compound & case & functional & remark & infrared intensity (per cell, summed over both in-plane directions) [km/mol] \\
\hline
low-cristobalite SiO2(101) (single-silanol coverage: 4.9 nm⁻²) & band of the Si-O stretch of OH bonded to Si (mixed with the motion of the slab's own bonds; the lower in wavenumber of 2 such; one mode per cell) at the reacting site after the step O-H* + SiH3(NiPr2) → O-SiH3* + HNiPr2, A_cell = 1.6 nm² & DFT (PBEsol) & not checked against measurements; another conformer than in r2SCAN+rVV10; the product may have lower forms; rough, from few k-points & 59 \\